Calculated properties

* Al₆C₁₀Hf₃V₃ (P3̄m1): SevenNet-l3i5 (machine-learned potential) elastic constant C44 132.1 GPa, Poisson's ratio (Hill average) 0.245, longitudinal speed of sound in a polycrystal 7.358 km/s, transverse speed of sound in a polycrystal 4.278 km/s, elastic Debye temperature 636.1 K
* C₂SiZr (R3m): LDA (remark: without LO-TO splitting) top optical phonon 778 cm-1
* C₆HfSi₅ (P3m1): MACE-MPA-0 (machine-learned potential) volume 12 Å³/atom
* Cl₃Zr (P6₃/mcm), under biaxial strain of -0.8% in the (0001) plane: LDA (remark: doubtful: the k-points may have missed a band edge, or a crossing of bands) density of states within about 0.2 eV of the Fermi level 0.344 states/eV per atom
* stannite-type CdCu₂GeTe₄, pressurized to 4 GPa: PET-OMat-S (machine-learned potential) volume 27 Å³/atom
* MoSe₃TeW (P3m1): PBE+D3(BJ) lattice constant a 3.331 Å, lattice constant c 13.01 Å, density 8.557 g/cm³, mean distance to the nearest neighbour 2.566 Å, shortest distance from W to its first shell of neighbours 2.545 Å, longest distance from W to its first shell of neighbours 2.547 Å
* LaO₃Y (P3m1): PET-OMat-S (machine-learned potential) lowest optical phonon at the zone centre (negative if imaginary) 111.4 cm⁻¹
* GeO₄Si (Cmmm), under biaxial strain of +2% in the (100) plane: RPBE volume 9 Å³/atom